DFT results

r²SCAN+D3(BJ) gives the (100) AuCaSr2 surface in Pnma, No. 62 (11.9 Å thick film) a density of electronic states g(E) within roughly 0.2 eV on either side of the Fermi level of 0.854 states/eV per atom.